First-principles data

Formula	Space group	Theory	Remark	ν_TO(Γ) [cm-1]	measured
layered perovskite distrontium titanate	-	r²SCAN	the highest polar mode's	546	-
scheelite-type strontium molybdate(VI)	No. 88	r²SCAN0	the highest polar mode's	840	-
delafossite LaCuO2	R-3m	B3LYP	the highest polar mode's	588	-
rock-salt europium monotelluride	No. 225	r²SCAN+D3	-	115	zone-centre TO phonon 102.3 cm⁻¹ (IR measurements)
pyrochlore yttrium dititanate	-	r²SCAN+rVV10	the highest polar mode's	548	-
cubic lithium hydride	No. 225	revPBE+D3	-	755	zone-centre TO phonon 587 cm⁻¹ (7Li isotope, infrared reflectivity)
cadmium(II) telluride	-	r²SCAN+D4	-	139	zone-centre TO phonon 141.7 cm⁻¹ (300 K, FTIR reflectivity fit)
rock-salt indium(II) telluride	-	PBE+D3	-	91.2	-
altaite (lead monotelluride)	-	MS2	-	42.5	zone-centre TO phonon 32 cm⁻¹
B1 barium monoselenide	-	AM05	-	101	zone-centre TO phonon 100 cm⁻¹
sanmartinite (zinc tungsten oxide)	-	GGA-PBEsol	the highest polar mode's	840	-
monoclinic potassium hexafluoroyttrate	-	BLYP	the highest polar mode's	386	-
cubic barium zirconium oxide	-	HSE	the highest polar mode's	496	-
zinc-blende CuCl	F-43m	DFT-LDA	-	190	zone-centre TO phonon 181 cm⁻¹ (single crystal)
CaF2	Fm-3m	PBE0	-	247	zone-centre TO phonon 257 cm⁻¹ (fluorite)
trigonal bismuth tellurium iodide	No. 156	PBE+D3	the highest polar mode's	151	-